* AsMe3 adsorbed on hydroxylated α-Al2O3(0001), with 15.3 bridging OH per nm², coverage 0.73 per nm², intact: ωB97M-V//r²SCAN+rVV10 (remark: not checked against measurements) adsorption energy (negative if bound) -0.54 eV